Within PET-OMat-S+D3(BJ) (machine-learned potential), ordered Ga<sub>0.625</sub>Al<sub>0.375</sub>Te<sub>0.125</sub>Se<sub>0.875</sub> in P3m1 (biaxially strained by -1.5% in the (0001) plane) is found to have a lowest Γ-point phonon frequency excluding acoustic modes (imaginary reported as negative) of 12.45 cm^-1. Zr<sub>2</sub>CO in R-3m (under uniaxial strain of -0.5% in the [0001] direction) was studied in DFT-LDA, where its D(E) averaged from about 0.2 eV below to about 0.2 eV above E<sub>F</sub> equals 0.297 states/eV per atom and its mean Fermi velocity ⟨v<sub>F</sub>⟩ equals 6.696 10⁵ m/s.